Computed values

| Crystal | Space group | Case | Method | Remark | Result |
|---|---|---|---|---|---|
| polar Pca2₁ HfO2 containing Y on 6.25% of cation sites together with compensating O-site vacancies on 1.56% of O sites | - | (111) film, +3% biaxial strain, Hf30Y2O63 SQS cell, homogeneous polarization switching via Pbcm with O crossing the cation planes | r2SCAN+rVV10 | this method missed its lab check; real films switch at far lower fields | intrinsic coercive field from the maximum slope of the switching path, forward 20.5 MV/cm; backward intrinsic coercive field (maximum-slope estimate from the switching path) 19.1 MV/cm |
| monoclinic ZrO2 | P21/c | Cd on Zr's site, charge -1, spin 1/2, about C1 symmetry, nucleus: O with 3 Zr at 2.14 to 2.24 Å and 1 Cd at 2.34 Å, 2.68 Å from the atom with the most spin | r2SCAN on HSE06 geometries | this charge is never the stable one; in a test radical the isotropic part was over 25% off the all-electron value | Fermi contact hyperfine coupling a_iso of ¹⁷O -5.39 MHz; ¹⁷O dipolar hyperfine coupling T (A∥ = a_iso + 2T) -6.07 MHz |
| single interstitial Ge atom in a-Ti38B25N37 | - | geometry-optimized from the largest cavities, site average | RPBE on r2SCAN geometries | not checked against measurements; a learned potential made the glass | solution energy relative to bulk Ge 1.89 eV |
| Al(Me-amd)(C2H5)2(ads) → Al(C2H5)2(ads) + Me-amd(ads) on Al-terminated NiAl(100) | - | Me-amd: N,N'-dimethylacetamidinate | RPBE//rev-vdW-DF2 | - | transition-state energy referenced to the vapour-phase reactant -0.40 eV |